We ran r2SCAN meta-GGA on a free-standing 0.41 nm thick (111) film of NiAl (space group Pm-3m) (5 atomic layers, both faces Al-terminated) and found that its separation of atomic planes 1 and 2 from the top after relaxation is 0.829 angstrom, its separation of atomic planes 2 and 3 from the top after relaxation is 0.776 angstrom and its separation of atomic planes 3 and 4 from the top after relaxation is 0.776 angstrom.